## Sr2Ni4GeSi(10-10) (P-3m1, No. 164), 7.0 Å thin film
PBEsol results
work function Φ: 3.28 eV